Compound, Symmetry, Case, Functional, EA [eV]
SrCaHgAs2, #36, "(110) slab, 12.7 Å film", PBEsol, 2.56